First-principles data

| Crystal | Space group | Functional | Volume [Å³ per atom] |
|---|---|---|---|
| Rb2ZrCl4Br2 | I4/m | HSE06 hybrid DFT | 33.4 |